Calculated properties

Compound; Symmetry; Theory; Powder d [pm/V]; Largest d with pump and harmonic polarised alike [pm/V]; Refractive index; Miller ratio [pm/V]
half-Heusler HfIrSb; F-43m; DFT-r2SCAN; 122; 167; 3.781; 0.052